Simulation summary

When MoSeS in P-6m2 is calculated with r2SCAN, the crystal density is 5.65 g/cm3, the decomposition energy (negative if stable) is 14 meV per atom and the E_coh per atom is 4.55 eV per atom.